Formula, Case, Method, Remark, Core-level O 1s binding-energy shift (relative to the mean line inside the amorphous SiO2 on the channel's upper face without the defect) [eV], Initial-state part of the O 1s shift (relative to the mean line inside the amorphous SiO2 on the channel's upper face without the defect) [eV], Final-state (screening) part of the O 1s shift (relative to the mean line inside the amorphous SiO2 on the channel's upper face without the defect) [eV]
HfO2 on SiO2/Si(001), O atom (bonded to 3 Hf at 2.04 to 2.18 Å; 2.2 Å from the defect's centre; 2.9 Å into the amorphous HfO2 from the SiO2/HfO2 interface nearest the channel's upper face) at an O vacancy (charge +2; 1.1 Å into the amorphous HfO2 from the SiO2/HfO2 interface nearest the channel's upper face) in a stack, PBEsol ΔSCF on HSE06 geometries, atoms' shifts narrowly missed their lab check; one small model of the interface; includes a wider rearrangement of the stack; a final state kept from drawing electrons into an empty level; includes this model's interface dipole, -0.88, 0.33, -1.21